First-principles data

At the DFT-LDA level, Re3 Rh5 in No. 25 shows a formation energy per atom of -0.1 eV per atom.
According to r2SCAN meta-GGA, Cu1 La1 O4 Sr1 in No. 107 (biaxially strained by -1.5% in the (001) plane) has an average volume per atom of 13 Å^3/atom.